{"formula": "bilayer of GaSe-type GaInTe2 (Te-Ga-In-Te from the bottom) on GaSe-type GaInTe2 (Te-In-Ga-Te from the bottom) with its upper layer shifted 7/12 of the cell's long diagonal from AbbA AccA stacking", "case": "sites lettered from the bottom, anions in capitals, AbbA BaaB is at 1/3", "xc": "r2SCAN+rVV10", "remark": "not checked against measurements", "E − E(AbbA BaaB) [meV per unit cell]": 10.03, "vertical distance between the nearest atomic planes of adjacent layers [Å]": 3.541}
{"formula": "rhodium silicide", "sg": "Pnma, no. 62", "case": "Re diffusion by exchange with a vacancy, substitutional on the Rh site, paired with a Rh vacancy, b < a < c setting", "xc": "PBEsol on r2SCAN geometries", "remark": "not checked against measurements", "binding energy of the solute–vacancy pair (positive values mean binding) [eV]": 0.23}
{"formula": "rutile (titanium dioxide)", "case": "Ir at the Ti position, charge 0, spin 1/2, about C2h symmetry, nucleus: Ir with 6 O at 1.96 to 2.02 Å, part of the defect and with the most spin", "xc": "r2SCAN on HSE06 geometries", "Voronoi atomic spin population ρ [electrons]": 0.602}
{"formula": "amorphous oxide of In and Ga in the atomic ratio 1:2", "case": "Ga atom (bonded to 4 O; 3.54 Å from the defect) at an O vacancy (charge +2; the missing O was bonded to 1 In and 2 Ga; nearest metals Ga at 2.0 Å, Ga at 2.1 Å, In at 2.2 Å, Ga at 3.3 Å and Ga at 3.5 Å)", "xc": "HSE06 on r2SCAN geometries", "remark": "such values missed their lab check; a learned potential made the glass", "quadrupole interaction constant C_Q of the ⁷¹Ga nucleus [MHz]": -24.4}
{"formula": "cubic Y2O3", "sg": "Ia-3", "case": "Al on Y's site next to a vacancy of O, charge 0, on the Y site with 6 O at 2.25 to 2.33 Å, atom: Al with 3 O at 1.84 to 1.89 Å, part of the defect", "xc": "PBEsol ΔSCF on r2SCAN geometries", "remark": "such values missed their lab check, which had only other elements", "Al 2p core-level binding energy shift relative to substitutional Al on the Y site in charge state 0 [eV]": -0.90}
{"formula": "single Cl atom adsorbed on Rh(100)", "xc": "transition-state theory on RPBE with r2SCAN+rVV10's prefactor", "remark": "the same calculation in r2SCAN+rVV10 missed its lab check on barriers; only a scale, as the barrier is under 3 kT", "rate constant k_hop(100 °C) per path, easiest direction [s⁻¹]": 1.1e+11, "rate constant k_hop(250 °C) per path, easiest direction [s⁻¹]": 2.5e+11, "rate constant k_hop(400 °C) per path, easiest direction [s⁻¹]": 3.9e+11}
{"formula": "surface reaction CH3CNCH3* → CH3NCCH2* + H* over η2-CuAl(001) (Al/Cu termination, b < c < a setting)", "xc": "RPBE//rev-vdW-DF2", "remark": "not checked against measurements", "ΔEr (each adsorbed species calculated separately) [eV]": 0.32}
{"formula": "unsupported 6-cation-layer slab model of the rutile (P42/mnm) GeO2 (110) surface", "case": "2×1 cell, bare faces, 2 yttrium in place of germanium and 1 oxygen vacancy per 36 Å² cell, dopants in the middle layers", "xc": "LDA on r2SCAN+rVV10 geometries", "remark": "not checked against measurements", "solution energy (taking up bixbyite Y2O3 and giving off rutile GeO2) [eV per Y]": 1.479, "unsigned change in vacuum-level step relative to the undoped film [eV]": 0.41}
{"formula": "ruthenium monosilicide", "sg": "Pm-3m, no. 221", "case": "Cd at the Ru position", "xc": "RPBE on r2SCAN geometries", "remark": "not checked against measurements; may not be converged with the cell's size", "solution energy of Cd relative to bulk Cd and bulk Ru [eV]": 4.68}
{"formula": "orthorhombic (Pca2_1) Hf0.5Zr0.5O2(001) ferroelectric capacitor with Ti-terminated TiN(111) electrodes at zero bias", "case": "8 cation planes thick, ordered alloy, rock-salt TiN strained to fit the film, abrupt single-domain model, polarization counted from cubic fluorite, with Hf in place of all the outermost cations at its top interface, polarized away from the top interface", "xc": "TASK on r2SCAN+rVV10 geometries", "remark": "the same calculation in HSE06 missed its lab check; the film became distorted at an interface", "n-type Schottky barrier with polarisation pointing away from the interface [eV]": 1.03, "n-type Schottky barrier with polarisation pointing towards the interface [eV]": 0.49, "p-type Schottky barrier with polarisation pointing away from the interface [eV]": 4.28, "φBp at the interface where P points from the film into the electrode [eV]": 4.82}
{"formula": "beta-gallium(III) oxide", "sg": "C2/m, no. 12", "case": "Li at the Ga position neighboring Cl at the O position, charge +1, spin 1, on the Ga site with 4 O at a mean 1.84 Å and the O site with 3 Ga at a mean 1.91 Å, about Cs symmetry, nucleus: Ga with 4 O at 1.81 to 1.86 Å, 3.26 Å from the atom with the most spin", "xc": "PBEsol on HSE06 geometries", "remark": "the isotropic part lacks core polarization", "gallium-69 contact hyperfine constant [MHz]": -26.1, "⁶⁹Ga anisotropic hyperfine parameter b (A∥ = a + 2b) [MHz]": 0.64}
{"formula": "amorphous InGaZnO_x (In/Ga/Zn molar ratio 2/3/1)", "case": "O atom (neighbours Ga at 1.85 Å (which has 5 O), Ga at 1.87 Å (5 O), In at 2.21 Å (5 O)), defect-free, melt-quenched sample 8, broadened by 1 eV, energy scale aligned to the experimental peak of ZnO", "xc": "r2SCAN with a full core hole", "remark": "such values missed their lab check; a learned potential made the glass", "rising-edge energy at 0.25 Mb in the O K-edge absorption spectrum [eV]": 532.32, "center of mass of the O K-edge XAS spectrum between 528 and 548 eV [eV]": 538.72, "location of the 1st of 3 maxima in the O K-edge absorption cross-section [eV]": 534.3, "energy of the 2nd of 3 maxima in the oxygen K-edge X-ray absorption spectrum [eV]": 539.2, "energy position of peak 3 of 3 in the O K-edge absorption spectrum [eV]": 545.9}
{"formula": "hydrogen interstitial (H_i) in amorphous Sn-Zn oxide with Sn:Zn = 1:2", "case": "electron chemical potential at the CBM, ½H2 as the reservoir", "xc": "r²SCAN", "remark": "a learned potential made the glass; not checked against measurements", "std. dev. of formation energy over sites, q = +1 [eV]": 0.18}
{"formula": "RuCl2(CO)3 on Al/Ru-terminated RuAl(110)", "xc": "detailed balance with unit sticking on rev-vdW-DF2", "remark": "this method missed its lab check on binding energies", "common logarithm of the desorption rate coefficient k_des in s⁻¹ at 200 °C": -32.5, "common logarithm of the desorption rate coefficient k_des in s⁻¹ at 300 °C": -23.4, "common logarithm of the desorption rate coefficient k_des in s⁻¹ at 400 °C": -17.1}
{"formula": "CH3N(CH3)CH2C(CH3)O adsorbed on Al-terminated Ni2Al3(10-11)", "xc": "rev-vdW-DF2", "remark": "this method missed its lab check", "chemisorption or physisorption energy (negative if bound) [eV]": -3.17, "ΔEf [CH4(g)/H2O(g)/NH3(g)/H2(g) reference] [eV]": 2.25}
{"formula": "Ti-alloyed polar Pca2₁ Hf0.5Zr0.5O2 with Ti on 12.5% of cation sites", "case": "(001) film, 0% biaxial strain, Hf14Zr14Ti4O64 SQS cell, homogeneous polarization switching via the tetragonal phase", "xc": "GGA-PBEsol", "remark": "the same calculation in r2SCAN+rVV10 missed its lab check; the tetragonal structure is distorted; real films switch at far lower fields", "forward intrinsic coercive field (maximum-slope estimate from the switching path) [MV/cm]": 10.2, "intrinsic switching field from the maximum slope of the energy path, backward [MV/cm]": 12.3}
{"formula": "diffusion of subsurface N toward the Si-terminated IrSi(011) surface", "case": "with b < a < c, 5.1 N/nm² adsorbed layer (4 per cell), its most weakly bound atom going from the lowest-energy site at depths up to 2.15 Å to the lowest-energy site on the surface, the rest of the layer staying on the surface", "xc": "RPBE + harmonic transition-state theory on rescaled rev-vdW-DF2 geometries and vibrations", "remark": "not checked against measurements; the layer reconstructs the surface, and other reconstructions may be lower; a whole plane shifted sideways, so it may depend on the slab's size; metastable, as a structure with another adatom moved lies lower; the saddle leads to a state with another adatom moved", "log10 of the rate coefficient in 1/s at 200 °C": -1.5, "log10 of the rate coefficient in 1/s at 300 °C": 1.1, "log10 of the rate coefficient in 1/s at 400 °C": 2.9}
{"formula": "amorphous InGaZnO_x (In/Ga/Zn molar ratio 1/4/1)", "case": "Ga atom (bonded to 4 O; 2.63 Å from the defect) at an O vacancy (charge 0; the missing O was bonded to 2 Ga and 1 Zn; nearest metals Ga at 1.6 Å, Zn at 1.7 Å, Ga at 2.2 Å, Ga at 2.6 Å and In at 3.3 Å)", "xc": "r²SCAN", "remark": "not checked against measurements; a learned potential made the glass; with the core hole its sign may differ", "initial-state Ga 1s core-level binding energy shift relative to the Ga average in the defect-free film [eV]": 0.21, "initial-state ΔBE(Ga 1s) vs. the same atom without the defect [eV]": -0.02}
{"formula": "Al(CH3)2 adsorbed on Al-terminated θ-CuAl2(001) precovered with 2.2 Me-amd per nm²", "case": "1.83 nm² cell, Me-amd: N,N'-dimethylacetamidinate", "xc": "RPBE//rev-vdW-DF2", "remark": "the same calculation in rev-vdW-DF2 missed its lab check on clean surfaces; the layer has a lower arrangement that the search missed", "formation energy w.r.t. Al(s) + CH4(g) + H2(g) [eV]": 1.64}
{"formula": "clean (0001) surface of β-Si3N4", "case": "C atom (bonded to 3 H and N; C-N 1.47 Å; one of 9 alike) of intact adsorbed Ta(NMe2)5, adsorption density 0.67 nm⁻²", "xc": "PBEsol ΔSCF on r2SCAN+rVV10 geometries", "remark": "its lab check passed, but had no case like this; the surface is metastable, as it has a lower form; at best metastable, as a reacted form is lower", "C 1s BE (vs. E_vac of the adsorbate-free surface, one-point calibration to experiment) [eV]": 291.61}
{"formula": "F_O in amorphous In-Ga-Zn-O (In:Ga:Zn = 2:1:3)", "xc": "HISS", "remark": "a learned potential made the glass; not checked against measurements; a lower hop is often missed; one hop doesn't show how mobile it is", "σ over sites of the minimum single-hop migration barrier, F at q = +1 [eV]": 0.82}
{"formula": "a-Zr2Al2O7", "case": "one N2 molecule, energetically preferred site in one glass model, centered 2.17 Å from the nearest atom of the unperturbed network, closest approach N–Zr at 2.47 Å", "xc": "r2SCAN on r2SCAN+rVV10 geometries", "remark": "not checked against measurements; a learned potential made the glass; bonds of the glass change; for the intact gas, which may also react with the glass", "solution energy (relative to the free gas, negative if bound) [eV]": 1.47}
{"formula": "a shorted capacitor of wurtzite Al0.67Sc0.33N (0001) on Pt(111) and under Hf-ended HfN(111)", "case": "8 cation planes thick, ordered alloy with zigzag chains of the rarer cation, fcc Pt and rock-salt HfN strained to fit the film, abrupt single-domain model, polarized toward the top interface", "xc": "r2SCAN+rVV10", "remark": "not checked against measurements", "P⊥(mid-film)/P⊥(bulk) [%]": 92}
{"formula": "ZB gallium arsenide", "case": "Os at the Ga position, total magnetic moment 1 μB for q = 0 and 2 μB for q = -1", "xc": "HISS", "remark": "the spin is unsure", "generalized coordinate change ΔQ, charge states 0/-1 [amu^½ Å]": 2.63, "largest atom displacement on changing charge state, 0/-1 [Å]": 0.10}